Within PBE+D3(BJ), LuScO2Br2 (P4mm) is found to have a CBM effective mass of 2.07 m0. Within GGA-PBE, rhombohedral Fe₂CoPt (R3m, No. 160) is found to have an atomic volume of 12.9 Å³/atom.